At the HSE06 on r2SCAN geometries level, an In atom (bonded to 6 O at 2.07 to 2.39 Å) in amorphous InGaZnO_x (In/Ga/Zn molar ratio 4/1/1) (no defects, quench #1) (remark: such values missed their lab check, which had only other elements; a learned potential made the glass; the sign means little, as η is near 1) shows a C_Q(¹¹⁵In) of 194 MHz.
At the r2SCAN with semicore states level, an In atom (bonded to 5 O at 2.05 to 2.19 Å) in amorphous InGaZnO_x (In/Ga/Zn molar ratio 1/3/6) (no defects, quench #1) (remark: such values missed their lab check, which had only other elements; a learned potential made the glass) shows a C_Q(¹¹⁵In) of -214 MHz.
According to r²SCAN, an In atom (bonded to 6 O at 2.10 to 2.39 Å) in amorphous InGaZnO_x (In/Ga/Zn molar ratio 1/1/2) (no defects, quench #1) (remark: such values missed their lab check, which had only other elements; a learned potential made the glass) has a C_Q(¹¹⁵In) of -106 MHz and a η$_Q$ of 0.20.
At the LAK on r2SCAN geometries level, an In atom (bonded to 6 O at 2.05 to 2.25 Å) in a-InGaZnO$_4$ (cooling rate 270 K/ps) (no defects, quench #8) (remark: such values missed their lab check, which had only other elements; a learned potential made the glass) shows a C_Q(¹¹⁵In) of 216 MHz.